First-principles data

MnPd2Al4 (space group R-3m), on the lattice of MnNi2Al4 | HISS | net magnetic moment μ 0.52 μB per atom